First-principles data

When BaIn3Zn [No. 107] is calculated with r²SCAN, the ΔE_f is -0.48 eV atom⁻¹.